Q: What does r²SCAN give for RuSi in Pm-3m (in tension along [221], other stresses relaxed) (remark: past the first instability in r2SCAN)?
A: The interatomic distance of the most elongated Ru-Si neighbor pair at 7.5% strain in tension is 2.710 Å, the interatomic distance of the most elongated Ru-Si neighbor pair at 10% strain in tension is 2.775 Å, the interatomic distance of the most elongated Ru-Si neighbor pair at 12.5% strain in tension is 2.841 Å, the interatomic distance of the most elongated Ru-Si neighbor pair at 15% strain in tension is 2.908 Å, the interatomic distance of the most elongated Ru-Si neighbor pair at 17.5% strain in tension is 2.975 Å and the interatomic distance of the most elongated Ru-Si neighbor pair at 20% strain in tension is 3.043 Å.

Q: What does HSE06 on r²SCAN+rVV10 geometries give for antipolar orthorhombic (Pbca) Hf0.25Zr0.75O2 with Ca on 3.12% of the cation sites and compensating vacancies on 1.56% of the O sites (stress-free, one quasi-random Zr24Hf7CaO63 cell) (remark: not checked against measurements)?
A: The computed VBM–CBM gap (counting any defect levels) is 5.23 eV.

Task: estimate the ωB97X-D3(BJ) result for gaseous GaCp3 (name: tris(cyclopentadienyl)gallium).
Answer: shortest center-to-ligand Ga-C distance 2.016 Å, longest Ga–C distance from the central atom to a ligand 3.269 Å and angle between the Ga–Cp centroid vectors 120 deg

Task: estimate the r²SCAN result for an O atom (bonded to 3 Ga; 2.91 Å from the defect) at an O vacancy (charge +2; the missing O was bonded to 3 Ga and 1 Zn; nearest metals Zn at 2.3 Å, Ga at 2.4 Å, Ga at 2.5 Å, Ga at 2.6 Å and Ga at 3.2 Å) in amorphous GaZnO_x (Ga/Zn = 5/1) (remark: not checked against measurements; a learned potential made the glass; includes a lasting rearrangement of the glass; without the cell's charged background, about 0.2 eV higher per unit of positive charge; with the core hole its sign may differ).
Answer: ΔEB(O 1s, initial state) with respect to the pristine-film O average 0.49 eV and initial-state O 1s core-level binding energy shift relative to the same atom in the defect-free structure 0.28 eV

Task: estimate the r²SCAN+rVV10 result for Mo(C₆H₆)₂(ads) on clean W(110) (0.88 intact molecules per nm²) (remark: partly dissociated, with a bond stretched by over 18%).
Answer: shortest bond length between an H atom of the adsorbate and an W atom of the surface 2.09 Å, largest-magnitude change in Mo-C bond length on adsorption (signed) 2.379 Å, largest C-C bond length change, adsorbed minus free molecule 0.117 Å and largest-magnitude change in C-H bond length on adsorption (signed) 0.053 Å

Q: What does HSE06-D3(BJ)//r²SCAN+rVV10 give for a neutral Y atom on Ga's site in H-precovered GaN(0001̄) (H coverage of 3/4 monolayer, surface supercell of 1.05 nm²) (remark: r2SCAN+rVV10 missed its lab check; includes a rearrangement of the surface)?
A: The segregation energy from layer 6 to layer 4, negative if favorable is -0.24 eV.

Q: What does LAK on r²SCAN geometries give for an O atom (bonded to 3 Ga; 3.35 Å from the defect) at interstitial H (charge +1; as a hydroxyl; nearest metals Ga at 2.3 Å, Ga at 2.5 Å, In at 2.8 Å, Ga at 2.8 Å and In at 3.3 Å) in amorphous In-Ga oxide (In:Ga = 1:5) (remark: such values missed their lab check; a learned potential made the glass; includes a lasting rearrangement of the glass)?
A: The ¹⁷O quadrupole coupling constant (C_Q) is 3.17 MHz.

Task: estimate the r²SCAN result for a Zn atom (bonded to 4 O; 3.27 Å from the defect) at interstitial H (charge -1; as a hydroxyl; nearest metals Zn at 2.5 Å, Ga at 2.5 Å, Ga at 2.6 Å, Zn at 2.9 Å and Ga at 3.1 Å) in amorphous InGaZnO_x (In/Ga/Zn molar ratio 1/2/1) (remark: not checked against measurements; a learned potential made the glass; it may ionize in a larger cell; metals trap two of the electrons, and in HSE06 such forms are almost never as stable as charge +1; includes a lasting rearrangement of the glass; without the cell's charged background, about 0.2 eV higher per unit of positive charge; with the core hole its sign may differ).
Answer: ΔEB(Zn 1s, initial state) with respect to the pristine-film Zn average -0.03 eV and initial-state Zn 1s core-level binding energy shift relative to the same atom in the defect-free structure -0.16 eV

Q: What does LC-ωPBE-D3(BJ)/SMD//B3LYP-D4 give for the solution-phase Si-Si bond oxidation of Si(SiH₃)(OH)₂-SiH₃ (Si cluster model, oxidizer: HOCl, solvent: water) (one-step oxidation, [etchant] = 1 M, 3 extra explicit H2O) (remark: this method missed its lab check; the change with temperature is unreliable; only the oxidant's O transfer was searched, and its Cl transfer may be much faster)?
A: The log10 k (Eyring, per bond, k in s⁻¹, 80 °C, 1 M etchant) is -0.1.

Task: estimate the r²SCAN-D4/SMD//B3LYP-D4 result for the aqueous cleavage of the Sn-O bond of Sn(OH)3-OGa(OH)2(H2O) (a cluster model of an oxide of In, Ga, Zn or Sn, such as IGZO or ITO) by HF with H3O⁺ (explicit solvation by 3 extra waters, 1 molar etchant in preassociated form, bond from metal to entering group formed first) (remark: this method missed its lab check; the metal has fewer neighbors than in many solids, so may react far more easily than its film; the metal may hold too few waters; ωB97M-V's barriers on metals are below measured ones; forms with a further bridge, which can be much lower, were left out).
Answer: Gibbs free energy barrier at 25 °C (largest rise from the reactants or any preceding minimum) 58.6 kJ/mol and log10 k (Eyring, per bond, k in s⁻¹, 25 °C, 1 M preassociated etchant) 2.5

Q: What does DFT-LDA give for Ca and Hf co-doped wurtzite Al₀.₆₇Sc₀.₃₃N (4.17% and 4.17% of cation sites, respectively) (zero stress, one Al₂₈Sc₁₆Hf₂Ca₂N₄₈ special quasirandom structure (SQS))?
A: The √(C33^D/ρ) is 7.80 km/s.

Task: estimate the r²SCAN result for an O atom (bonded to 3 In and 1 Ga; 3.56 Å from the defect) at an O vacancy holding two H (charge +2; as one H on metal and a hydroxyl; the missing O was bonded to 3 In and 1 Ga; nearest metals In at 2.1 Å, In at 2.2 Å, Ga at 2.4 Å, In at 2.4 Å and Ga at 3.7 Å) in amorphous InGaZnO_x (In/Ga/Zn molar ratio 3/2/1) (remark: such values missed their lab check; a learned potential made the glass).
Answer: ¹⁷O quadrupole coupling constant (C_Q) 4.70 MHz and quadrupole asymmetry parameter η 0.45